Simulation summary

Compound	Space group	System	Theory	Remark	Result
RuNi8	#139	-	HSEsol	-	net spin moment 0.98 μ_B/atom
CaYRhPd	#216	neutral Pd monovacancy (VPd), 32-atom host supercell, chemical potentials taken from the elemental phases	hybrid DFT (HSE06)	doubtful: it includes the strain energy of another functional's geometry	E_f 1.61 eV
V2Al3	#12	-	DFT (LDA)	-	density of electronic states g(E) within roughly 0.4 eV on either side of the Fermi level 0.519 states/eV per atom
alpha-germanium telluride	#160	Cr atom occupying a Ge lattice site (CrGe), 12.5% Cr substitution	PBEsol+DMFT	-	largest lasting magnetic moment of any d shell in the paramagnetic regime 4.322 μ_B; largest instantaneous d-shell magnetic moment 4.407 μ_B
(100) SrMgSn surface	#62	thickness t = 12.1 Å	r2SCAN+rVV10	doubtful: it includes the strain energy of another functional's geometry	γ_surf 1.12 J/m^2
BaMg2N2O8	P-3	-	DFT (LDA)	doubtful	hole effective mass (harmonic mean over directions) 3.760 m0
ordered Hf0.5ZrTi0.5N	#38	O atom occupying a N lattice site (ON) (next to 2 Hf, 2 Ti and 2 Zr), 1 out of 8	DFT (r2SCAN)	-	lattice parameter a 3.221 angstrom; length of lattice vector b 7.681 angstrom; length of lattice vector c 7.261 angstrom; mean dopant–neighbour distance over the 6 closest atoms 2.221 angstrom; change in cell volume per atom -0.028 %
MgYNi2Ga2	P-3m1	(10-10) surface, 7.2 Å film	vdW-DF2	doubtful: it includes the strain energy of another functional's geometry	γ_surf 1.05 J/m^2